hafnon (HfSiO4), Sb replacing Hf, M_tot = 1 μ_B at q = -4, M_tot = 0 μ_B at q = -5 / HISS (remark: one charge is never the lowest (negative U); it has rearranged away from the named sites; an unsure charge correction; this method missed its lab check) / transition level above valence band (-4/-5): 7.21 eV / transition level below conduction band (-4/-5): 1.00 eV
aqueous HF + H3PO4 etch step that breaks the Si-O bond of the SiO2 model cluster Si(OSiH3)(OH)F-OSiH3, associative mechanism, 3 additional explicit waters, preformed etchant complex at 1 mol/L / ωB97M-V/SMD//B3LYP-D4 (remark: this method missed its lab check; the change with temperature is unreliable) / Gibbs energy barrier at 80 °C (largest rise from the reactants or any minimum reached first): 49.8 kJ/mol / log10 of the Eyring rate per bond in s⁻¹ (80 °C, 1 mol/L of preassociated etchant): 5.5 / Gibbs energy barrier at 160 °C (largest rise from the reactants or any minimum reached first): 67.4 kJ/mol / log10 of the Eyring rate per bond in s⁻¹ (160 °C, 1 mol/L of preassociated etchant): 4.8
amorphous multicomponent oxide with In, Ga and Zn cations in a mole ratio of 4:2:3, In atom (neighbours O at 2.08, 2.08, 2.10, 2.18 and 2.26 Å; nearest metal Ga at 3.13 Å; 5.1 Å from the defect) at an O vacancy holding one H (charge 0; as H on metal; the missing O was bonded to 3 In and 1 Zn; nearest metals In at 1.9 Å, In at 2.4 Å, Zn at 2.5 Å, In at 2.6 Å and Zn at 3.6 Å) / HSE06 on r2SCAN geometries (remark: a learned potential made the glass; it may ionize in a larger cell; this form is never the stable one in HSE06) / net s spin on the atom (in its PAW sphere): 0.005 electrons / net p spin on the atom (in its PAW sphere): 0.002 electrons / net d spin on the atom (in its PAW sphere): 0.000 electrons
a-Ta2O5 (4.7 OH/nm²), Ta atom (in C8H20N2OTa; bonded to 2 N and O, and to O of the surface) of the adsorbed product of the step O-Ta(NtBu)(NEt2)2* + H2O → O-Ta(NtBu)(NEt2)(OH)* + HNEt2 (earlier: Ta(NtBu)(NEt2)3 binds at O-H and loses NEt2 as HNEt2), surface coverage 0.79 nm⁻² / PBEsol ΔSCF on r2SCAN+rVV10 geometries (remark: its lab check passed, but had no case like this; one small patch, and a learned potential made the glass; the surface is metastable, as it has a lower form; its calibration, in a metal, may not carry over; the product may have lower forms; less sure for a transition metal in a compound) / core-level Ta 4f7/2 binding energy (from the vacuum level of the adsorbate-free surface, calibrated to one measured line): 29.09 eV
interstitial Co in amorphous Na2Si2O5, q = 0, ensemble mean over amorphous models, lowest-energy site in each / r²SCAN (remark: this method missed its lab check; a learned potential made the glass) / distance from Co to its nearest atom: 1.83 Å
Al2SiO5 glass, reaction Al-O + HBr → Al-Br + H-O of one molecule with one Al-O bond, one typical bond, r = 1.75 Å, θ(Al–O–Al) = 93°/146° to it, nearest neighbors of attacked Al: 4 O, of leaving O: 3 Al / PBE0-D3(BJ) on r2SCAN+rVV10 geometries (remark: the same calculation in r2SCAN+rVV10 missed its lab check on reaction energies; a learned potential made the glass; other bonds change too; the search is unsure in glasses with a metal; the molecule splits at another bond first) / reaction energy (from the free gas and the empty glass, negative if favourable): 0.87 eV
bare cubic TaN(100), distorted, N atom (bonded to 2 C and Ta, and to Ta of the surface; N-C 1.47 Å, N-Ta 2.49 Å, N-surface Ta 2.23 Å) of intact adsorbed Ta(NMe2)5, coverage 0.65 per nm² / r2SCAN ΔSCF on r2SCAN+rVV10 geometries (remark: not checked against measurements; the thin slab distorts; the surface is metastable, as it has a lower form; partly dissociated, with a bond stretched by over 18%; the slab is probably too thin, so it may be 0.4 eV off) / core-level N 1s binding-energy shift (relative to N bonded to 2 C and Ta in gaseous Ta(NMe2)5, a mean over 5 such atoms, after adding the adsorbate-free surface's work function): -0.72 eV / initial-state part of the N 1s shift (relative to N bonded to 2 C and Ta in gaseous Ta(NMe2)5, a mean over 5 such atoms, after adding the adsorbate-free surface's work function): 1.03 eV / final-state (screening) part of the N 1s shift (relative to N bonded to 2 C and Ta in gaseous Ta(NMe2)5, a mean over 5 such atoms, after adding the adsorbate-free surface's work function): -1.75 eV
bare Ir(111) surface, Cl atom (bonded to 3 Ir of the surface) of the adsorbed product of the step TiCl4 → TiCl3* + Cl*, surface coverage 0.98 nm⁻² / r2SCAN ΔSCF on r2SCAN+rVV10 geometries (remark: its lab check passed, but had no case like this; the product may have lower forms) / core-level Cl 2p3/2 binding energy (from the Fermi level, calibrated to one measured line): 198.73 eV
gaseous GeMe2, name: dimethylgermanium / binary-encounter-Bethe (BEB) theory on G0W0 levels//ωB97X-D3(BJ) (remark: this method missed its lab check; a structure keeps a stray imaginary mode) / peak total electron-impact ionization cross section: 10.8 Å²
amorphous In-Ga-Zn oxide (In:Ga:Zn = 1:3:6), O atom (bonded to 1 In, 1 Ga and 1 Zn; 3.21 Å from the defect) at an O vacancy holding one H (charge +1; as H on metal; the missing O was bonded to 1 Ga and 2 Zn; nearest metals Zn at 1.8 Å, Ga at 1.8 Å, Ga at 2.8 Å, Zn at 2.9 Å and Zn at 3.4 Å) / r²SCAN (remark: not checked against measurements; a learned potential made the glass; without the cell's charged background, about 0.2 eV higher per unit of positive charge; with the core hole its sign may differ) / initial-state O 1s binding-energy shift (relative to its element's mean in the defect-free film): 0.31 eV / initial-state O 1s binding-energy shift (relative to the same atom without the defect): 0.06 eV
amorphous In-Ga-Zn oxide (In:Ga:Zn = 3:2:1), O atom (bonded to 3 In at 2.06 to 2.14 Å), defect-free, quenched sample 5 / LAK on r2SCAN geometries (remark: such values missed their lab check; a learned potential made the glass; the sign means little, as η is near 1) / quadrupole coupling C_Q of ¹⁷O: -3.30 MHz
ligand exchange reaction [Zr(OH)2(H2O)6]²⁺ + C6H6O → [Zr(C6H5O)(OH)(H2O)6]²⁺ + H2O in water, ligand, in any protonation state: phenolate / r2SCAN-D4/SMD//B3LYP-D4 with no outer waters (remark: not checked against measurements, and ωB97M-V/SMD's mean absolute error on binding constants is 9.3 log units) / log10 of the equilibrium constant at 25 °C: 0.9
one iridium atom incorporated on the cobalt sublattice of CoSi at 3.0 Å below the Co/Si-terminated (100) face / RPBE on rescaled rev-vdW-DF2 geometries (remark: the same calculation in rev-vdW-DF2 missed its lab check on pure metals) / segregation energy (from the like site 4.3 Å deep, negative if this site is favored): -0.09 eV
a-GaZnO (Ga:Zn = 2:1), O atom (neighbours Ga at 1.85 Å (which has 4 O), Ga at 1.92 Å (4 O), Zn at 1.95 Å (3 O); 1.98 Å from the defect) at an O vacancy (charge +2; the missing O was bonded to 2 Ga and 1 Zn; nearest metals Ga at 2.3 Å, Zn at 2.3 Å, Ga at 2.4 Å, Ga at 3.1 Å and Ga at 3.4 Å) / HSE06 on r2SCAN geometries (remark: such values missed their lab check; a learned potential made the glass) / quadrupole coupling C_Q of ¹⁷O: 5.69 MHz / field-gradient asymmetry η: 0.49
Zr(NMe2)4 adsorbed on 4H-SiC(0001), with one H on each top Si atom, intact molecule, surface coverage 1.02 nm^-2 / r2SCAN+rVV10 / net Bader charge on the adsorbate: 0.00 e / vacuum level shift on adsorption: -0.05 eV
a-InGaO (In:Ga = 1:2), In atom (with a share of the trapped electrons; neighbours O at 2.12, 2.14, 2.20 and 2.27 Å; nearest metal In at 2.78 Å; 6.19 Å from the defect) at interstitial H (charge -1; as a hydroxyl; nearest metals Ga at 2.3 Å, Ga at 2.5 Å, Ga at 2.5 Å, Ga at 2.6 Å and In at 3.0 Å) / HSE06 on r2SCAN geometries (remark: such values missed their lab check, which had only other elements; a learned potential made the glass; metals trap two of the electrons, and in HSE06 such forms are almost never as stable as charge +1; includes a lasting rearrangement of the glass) / quadrupole coupling C_Q of ¹¹⁵In: -277 MHz / field-gradient asymmetry η: 0.61